r2SCAN predicts that Pb3Nb2O8 (R-3m) has a ΔEf of -2.10 eV atom⁻¹.
mBEEF predicts that VWRhPd (Pmmm) has a V/N of 13.9 Å3/atom.
PBEsol predicts that ScInW2N6 (Pm) has an ε(0) of 26.6.
PET-MAD-S 1.6 (machine-learned potential) gives SnGe2Pb2 (Imm2) a bulk modulus B of 43 GPa.
HSE12s predicts that CrMoSi3C5 (R3m) has a calculated electronic band gap of 0.00 eV.
HSE06 predicts that β-TeO3 (-3% biaxial strain parallel to (0001), zero out-of-plane strain) has a calculated Eg^dir of 3.435 eV, an E_strain of 15.71 meV/atom and a half-trace of the in-plane stress tensor (compression negative) of -7.311 GPa.
PBEsol gives BaSrPt2Ga2 (P-3m1) a bulk modulus B of 66 GPa.
PBEsol predicts that Sn7Ge4Si (P3m1) has a ΘD (elastic) of 239.2 K.
r2SCAN gives Zr2PdIrCu2In2 (P-4m2) a ΔEf of -0.52 eV atom⁻¹.
vdW-DF2 gives CaAgO2 (C2/m) a calculated electronic band gap of 0.00 eV.
AM05 predicts that ZrHf2Ru3 (P4/mmm) has an average DOS within approximately ±0.2 eV of the Fermi level of 0.250 states/eV per atom.
PBEsol predicts that CsBe4P3 (P4/mmm) has a ΔEf of -0.38 eV atom⁻¹.
PBEsol+DMFT gives Zr2MoAu (P4/mmm) (+0.75% [100]/[001] shear strain) a largest lasting magnetic moment of any d shell in the paramagnetic regime of 0.090 μB, a max. instantaneous d moment of 1.704 μB and a quasiparticle mass enhancement 1/Z of 1.040.
r2SCAN+rVV10 predicts that Pd9CdIn2 (P-3m1) has a ΔEf of -0.42 eV atom⁻¹.
DD-RSH-CAM gives TlAsF6 (R-3) a calculated electronic band gap of 8.59 eV.
HSE06 gives Mg5Zn (P-6m2) a V/N of 21.5 Å3/atom.